Calculated properties

Compound & Symmetry & Case & Theory & Remark & Result \\
\hline
gas-phase dissociation AlH2Me → AlH2 + CH3 & - & - & CCSD(T)//ωB97X-D3(BJ) & not checked against measurements & ΔE_diss(0 K) 3.50 eV \\
B at the Σ3 (111)[1-10] symmetric tilt grain boundary (coherent twin) in fcc Rh & - & interstitial, 3.2 solute atoms per nm² & LAK + Landauer transport & the same calculation in r2SCAN missed its lab check on pure metals' clean boundaries; the solute hardly binds there; the solute's site lies off the boundary plane; may not be converged & change in specific resistance relative to the clean grain boundary 0.0751 fΩ m²; area-specific resistance 0.142 fΩ m²; average probability of electron reflection 24.1 %; Landauer conductance per unit cross-sectional area 1.695 ×10¹⁵ S/m² \\
NH₂/NH-terminated amorphous Si₃N₄ (4.3 NH₂/nm², 4.3 NH/nm²) & - & reaction [C2H3O2]* + Ru(chd)(CO)3 → [C2H3O2]Ru(chd)(CO)2* + CO (Ru(chd)(CO)3 = tricarbonyl(1,3-cyclohexadiene)ruthenium) at a full inhibitor layer of acetic acid (bound by AcOH + NH2* → C2H3O2* + NH3; 4.3 per nm²), less one molecule per cell,, simulation cell cross-section 1.16 nm² & rev-vdW-DF2//r2SCAN+rVV10 & not checked against measurements; from a constrained structure, not a true saddle; its edge-sharing tetrahedra may be unusually reactive; one patch of a glass that a learned potential made; the slab has a lower form & transition-state energy referenced to the reactants at infinite separation 1.21 eV; activation barrier from the adsorbed state 1.85 eV \\
Y-substituted wurtzite AlN (25% cation-site substitution) & - & stress-free, single Al₃₆Y₁₂N₄₈ special quasirandom structure, collective polarization reversal through the hexagonal-BN-like intermediate & r2SCAN+rVV10 & not checked against measurements & barrier height for polarization switching 234.2 meV per formula unit; relative energy of the reversed state (initial state = 0, dopants not redistributed) 10.8 meV per formula unit \\
layered hexagonal (held flat) GaN with B on 16.7% of the cation sites & - & clamped to the wurtzite phase's (0001) plane at +2% biaxial strain, one quasi-random Ga40B8N48 cell & r2SCAN+rVV10 & - & volume per cation 21.72 Å^3; ratio of lattice constants c/a 1.633; σin-plane, mean (+ tensile, − compressive) -0.3 GPa \\
amorphous 1:1:2 indium-gallium-zinc oxide & - & Zn atom (bonded to 4 O at 1.93 to 2.08 Å), no defects, quench #3 & r²SCAN & such values missed their lab check; a learned potential made the glass & ⁶⁷Zn quadrupole coupling constant (C_Q) -18.0 MHz; quadrupolar asymmetry parameter ηQ 0.66 \\
ligand substitution [Ru(H₂O)₆]²⁺ + C₂H₃O₂⁻ ⇄ [Ru(C₂H₃O₂)(H₂O)₅]⁺ + H₂O in aqueous medium & - & ligand, in any protonation state: acetate & ωB97M-V/SMD//B3LYP-D4 with no outer waters & this method missed its lab check; the method's mean absolute error on like measurements is 8.1 log units & log10 K_assoc at T = 25 °C 8.3; standard-state reaction Gibbs free energy (25 °C) -47.3 kJ mol⁻¹ \\
LuB2C & Pbam & r2SCAN structure, axes c < a < b & r2SCAN + Boltzmann transport with a constant mean free path & not checked against measurements & transverse ordinary magnetoresistance Δρ/ρ0 (three-axis mean, B × mean free path = 100 T·nm) 1.3 %; transverse ordinary magnetoresistance Δρ/ρ0 (three-axis mean, B × mean free path = 1000 T·nm) 30 %; longitudinal orbital magnetoresistance Δρ/ρ at Bℓ = 100 T nm, averaged over three axes 0.65 %; longitudinal orbital magnetoresistance Δρ/ρ at Bℓ = 1000 T nm, averaged over three axes 19 % \\
the gas-phase dissociative ionization e⁻ + MeC≡CMe → CH3CC⁺ (rearranged) + CH3 + 2 e⁻ & - & parent molecule: 2-butyne & ωB97M-V//ωB97X-D3(BJ) & - & thermochemical reaction threshold ΔE(0 K) 13.85 eV \\
reaction CBrI(g) + e⁻ → CI(g) + Br⁻(g) & - & - & B2GP-PLYP-D3(BJ)//ωB97X-D3(BJ) & not checked against measurements & thermochemical reaction threshold ΔE(0 K) -0.55 eV \\
N dopant at the O site of amorphous In-Zn-O with cation ratio In:Zn = 1:5 & - & mean value over the sites & HSE06 (relaxed in HSE06) & a learned potential made the glass; not checked against measurements, and a related check on crystals missed & donor ionization energy (0/+) 0.44 eV; acceptor level (-/0) below Ec 0.71 eV; transition level (-/+) above Ev 1.47 eV; donor level (0/+) above Ev 1.65 eV; acceptor ionization energy (-/0) 1.37 eV \\
the gas-phase reaction Hf(CH3O)3Cp + Si(OH)(NH2)3 → Hf(OSi(NH2)3)(CH3O)2Cp + CH3OH & - & second reactant: a molecular model of a silanol on nitride; surface modeled: silicon nitride & ωB97M-V//ωB97X-D3(BJ) & not checked against measurements; the saddle lies below the separated products & enthalpy barrier at 298 K with respect to the free reactants on the singlet potential energy surface -35.5 kJ mol⁻¹ \\